Ba7GdAlZrTi6O24 (No. 160), element: Gd by a learned potential, harmonic, on a structure that the potential relaxed and DFT didn't => frequency of the softest zone-centre optic mode with a machine-learning interatomic potential (negative when imaginary) 49 cm⁻¹, MLIP highest zone-center phonon frequency without the non-analytical correction 837 cm⁻¹, minimum phonon frequency over cell-doubling q-points with a machine-learned interatomic potential (negative values denote imaginary frequencies) 40 cm⁻¹, most negative phonon frequency (MLIP, 0 if no imaginary modes) 0 cm⁻¹, highest phonon frequency from a machine-learned interatomic potential 838 cm⁻¹, MLIP-predicted mean phonon wavenumber 328 cm⁻¹
NaBa15Sr7GdAs16 (P1) by a learned potential, harmonic, on a structure that the potential relaxed and DFT didn't => frequency of the softest zone-centre optic mode with a machine-learning interatomic potential (negative when imaginary) 22 cm⁻¹, MLIP highest zone-center phonon frequency without the non-analytical correction 180 cm⁻¹, minimum phonon frequency over cell-doubling q-points with a machine-learned interatomic potential (negative values denote imaginary frequencies) 14 cm⁻¹, most negative phonon frequency (MLIP, 0 if no imaginary modes) 0 cm⁻¹, highest phonon frequency from a machine-learned interatomic potential 193 cm⁻¹, MLIP-predicted mean phonon wavenumber 103 cm⁻¹
Sr6Mg3Cd12As14 (No. 147), element: Mg by a learned potential, harmonic, on a structure that the potential relaxed and DFT didn't => frequency of the softest zone-centre optic mode with a machine-learning interatomic potential (negative when imaginary) 54 cm⁻¹, MLIP highest zone-center phonon frequency without the non-analytical correction 265 cm⁻¹, minimum phonon frequency over cell-doubling q-points with a machine-learned interatomic potential (negative values denote imaginary frequencies) 35 cm⁻¹, most negative phonon frequency (MLIP, 0 if no imaginary modes) 0 cm⁻¹, highest phonon frequency from a machine-learned interatomic potential 269 cm⁻¹, MLIP-predicted mean phonon wavenumber 130 cm⁻¹
Cs6Rb3Al3H4F14 (No. 71) by a learned potential, harmonic, on a structure that the potential relaxed and DFT didn't => frequency of the softest zone-centre optic mode with a machine-learning interatomic potential (negative when imaginary) 50 cm⁻¹, MLIP highest zone-center phonon frequency without the non-analytical correction 1536 cm⁻¹, minimum phonon frequency over cell-doubling q-points with a machine-learned interatomic potential (negative values denote imaginary frequencies) 31 cm⁻¹, most negative phonon frequency (MLIP, 0 if no imaginary modes) 0 cm⁻¹, highest phonon frequency from a machine-learned interatomic potential 1536 cm⁻¹, MLIP-predicted mean phonon wavenumber 318 cm⁻¹
BaLuO2H (P4/mmm) by a learned potential, harmonic, on a structure that the potential relaxed and DFT didn't => frequency of the softest zone-centre optic mode with a machine-learning interatomic potential (negative when imaginary) -22 cm⁻¹, MLIP highest zone-center phonon frequency without the non-analytical correction 1697 cm⁻¹, minimum phonon frequency over cell-doubling q-points with a machine-learned interatomic potential (negative values denote imaginary frequencies) -172 cm⁻¹, most negative phonon frequency (MLIP, 0 if no imaginary modes) -172 cm⁻¹, highest phonon frequency from a machine-learned interatomic potential 1899 cm⁻¹
Ti3N2 (No. 71) by a learned potential, harmonic, on a structure that the potential relaxed and DFT didn't => frequency of the softest zone-centre optic mode with a machine-learning interatomic potential (negative when imaginary) 222 cm⁻¹, MLIP highest zone-center phonon frequency without the non-analytical correction 617 cm⁻¹, minimum phonon frequency over cell-doubling q-points with a machine-learned interatomic potential (negative values denote imaginary frequencies) 95 cm⁻¹, most negative phonon frequency (MLIP, 0 if no imaginary modes) 0 cm⁻¹, highest phonon frequency from a machine-learned interatomic potential 621 cm⁻¹, MLIP-predicted mean phonon wavenumber 396 cm⁻¹
Sr7Mg4Cd13As16 (P3m1), element: Mg by a learned potential, harmonic, on a structure that the potential relaxed and DFT didn't => frequency of the softest zone-centre optic mode with a machine-learning interatomic potential (negative when imaginary) 32 cm⁻¹, MLIP highest zone-center phonon frequency without the non-analytical correction 267 cm⁻¹, minimum phonon frequency over cell-doubling q-points with a machine-learned interatomic potential (negative values denote imaginary frequencies) 24 cm⁻¹, most negative phonon frequency (MLIP, 0 if no imaginary modes) 0 cm⁻¹, highest phonon frequency from a machine-learned interatomic potential 269 cm⁻¹, MLIP-predicted mean phonon wavenumber 131 cm⁻¹
TlAg31S16 (No. 38) by a learned potential, harmonic, on a structure that the potential relaxed and DFT didn't => frequency of the softest zone-centre optic mode with a machine-learning interatomic potential (negative when imaginary) -21 cm⁻¹, MLIP highest zone-center phonon frequency without the non-analytical correction 327 cm⁻¹, minimum phonon frequency over cell-doubling q-points with a machine-learned interatomic potential (negative values denote imaginary frequencies) -20 cm⁻¹, most negative phonon frequency (MLIP, 0 if no imaginary modes) -21 cm⁻¹, highest phonon frequency from a machine-learned interatomic potential 328 cm⁻¹
Li4Zn3S5 (P-4m2) by a learned potential, harmonic, on a structure that the potential relaxed and DFT didn't => frequency of the softest zone-centre optic mode with a machine-learning interatomic potential (negative when imaginary) 42 cm⁻¹, MLIP highest zone-center phonon frequency without the non-analytical correction 525 cm⁻¹, minimum phonon frequency over cell-doubling q-points with a machine-learned interatomic potential (negative values denote imaginary frequencies) 20 cm⁻¹, most negative phonon frequency (MLIP, 0 if no imaginary modes) 0 cm⁻¹, highest phonon frequency from a machine-learned interatomic potential 532 cm⁻¹, MLIP-predicted mean phonon wavenumber 266 cm⁻¹
Mg(BF4)2 (C2/m) by a learned potential, harmonic, on a structure that the potential relaxed and DFT didn't => frequency of the softest zone-centre optic mode with a machine-learning interatomic potential (negative when imaginary) 28 cm⁻¹, MLIP highest zone-center phonon frequency without the non-analytical correction 1265 cm⁻¹, minimum phonon frequency over cell-doubling q-points with a machine-learned interatomic potential (negative values denote imaginary frequencies) 36 cm⁻¹, most negative phonon frequency (MLIP, 0 if no imaginary modes) 0 cm⁻¹, highest phonon frequency from a machine-learned interatomic potential 1345 cm⁻¹, MLIP-predicted mean phonon wavenumber 464 cm⁻¹
LaNd2InO6 (P21/c) by a learned potential, harmonic, on a structure that the potential relaxed and DFT didn't => frequency of the softest zone-centre optic mode with a machine-learning interatomic potential (negative when imaginary) 59 cm⁻¹, MLIP highest zone-center phonon frequency without the non-analytical correction 613 cm⁻¹, minimum phonon frequency over cell-doubling q-points with a machine-learned interatomic potential (negative values denote imaginary frequencies) -36 cm⁻¹, most negative phonon frequency (MLIP, 0 if no imaginary modes) -36 cm⁻¹, highest phonon frequency from a machine-learned interatomic potential 625 cm⁻¹
Ba4CaGe2Bi (No. 140) by a learned potential, harmonic, on a structure that the potential relaxed and DFT didn't => frequency of the softest zone-centre optic mode with a machine-learning interatomic potential (negative when imaginary) 40 cm⁻¹, MLIP highest zone-center phonon frequency without the non-analytical correction 164 cm⁻¹, minimum phonon frequency over cell-doubling q-points with a machine-learned interatomic potential (negative values denote imaginary frequencies) -26 cm⁻¹, most negative phonon frequency (MLIP, 0 if no imaginary modes) -26 cm⁻¹, highest phonon frequency from a machine-learned interatomic potential 167 cm⁻¹
Ge3Se4Br4 (No. 115) by a learned potential, harmonic, on a structure that the potential relaxed and DFT didn't => frequency of the softest zone-centre optic mode with a machine-learning interatomic potential (negative when imaginary) -6 cm⁻¹, MLIP highest zone-center phonon frequency without the non-analytical correction 351 cm⁻¹, minimum phonon frequency over cell-doubling q-points with a machine-learned interatomic potential (negative values denote imaginary frequencies) 7 cm⁻¹, highest phonon frequency from a machine-learned interatomic potential 351 cm⁻¹
LaNb7S16 (No. 51), element: La by a learned potential, harmonic, on a structure that the potential relaxed and DFT didn't => frequency of the softest zone-centre optic mode with a machine-learning interatomic potential (negative when imaginary) -56 cm⁻¹, MLIP highest zone-center phonon frequency without the non-analytical correction 407 cm⁻¹, minimum phonon frequency over cell-doubling q-points with a machine-learned interatomic potential (negative values denote imaginary frequencies) -56 cm⁻¹, most negative phonon frequency (MLIP, 0 if no imaginary modes) -56 cm⁻¹, highest phonon frequency from a machine-learned interatomic potential 407 cm⁻¹
LiBaO3 (No. 2) by a learned potential, harmonic, on a structure that the potential relaxed and DFT didn't => frequency of the softest zone-centre optic mode with a machine-learning interatomic potential (negative when imaginary) 62 cm⁻¹, MLIP highest zone-center phonon frequency without the non-analytical correction 878 cm⁻¹, minimum phonon frequency over cell-doubling q-points with a machine-learned interatomic potential (negative values denote imaginary frequencies) 30 cm⁻¹, most negative phonon frequency (MLIP, 0 if no imaginary modes) 0 cm⁻¹, highest phonon frequency from a machine-learned interatomic potential 881 cm⁻¹, MLIP-predicted mean phonon wavenumber 299 cm⁻¹
AuSi7(P2O7)8 (No. 2) by a learned potential, harmonic, on a structure that the potential relaxed and DFT didn't => frequency of the softest zone-centre optic mode with a machine-learning interatomic potential (negative when imaginary) 40 cm⁻¹, MLIP highest zone-center phonon frequency without the non-analytical correction 1326 cm⁻¹, minimum phonon frequency over cell-doubling q-points with a machine-learned interatomic potential (negative values denote imaginary frequencies) 20 cm⁻¹, most negative phonon frequency (MLIP, 0 if no imaginary modes) 0 cm⁻¹, highest phonon frequency from a machine-learned interatomic potential 1326 cm⁻¹, MLIP-predicted mean phonon wavenumber 588 cm⁻¹
LiBa2LuO2H4 (P4/mmm) by a learned potential, harmonic, on a structure that the potential relaxed and DFT didn't => frequency of the softest zone-centre optic mode with a machine-learning interatomic potential (negative when imaginary) 66 cm⁻¹, MLIP highest zone-center phonon frequency without the non-analytical correction 1478 cm⁻¹, minimum phonon frequency over cell-doubling q-points with a machine-learned interatomic potential (negative values denote imaginary frequencies) -115 cm⁻¹, most negative phonon frequency (MLIP, 0 if no imaginary modes) -115 cm⁻¹, highest phonon frequency from a machine-learned interatomic potential 1480 cm⁻¹
Si27O52 (No. 5) by a learned potential, harmonic, on a structure that the potential relaxed and DFT didn't => frequency of the softest zone-centre optic mode with a machine-learning interatomic potential (negative when imaginary) 60 cm⁻¹, MLIP highest zone-center phonon frequency without the non-analytical correction 1241 cm⁻¹, minimum phonon frequency over cell-doubling q-points with a machine-learned interatomic potential (negative values denote imaginary frequencies) 42 cm⁻¹, most negative phonon frequency (MLIP, 0 if no imaginary modes) 0 cm⁻¹, highest phonon frequency from a machine-learned interatomic potential 1261 cm⁻¹, MLIP-predicted mean phonon wavenumber 570 cm⁻¹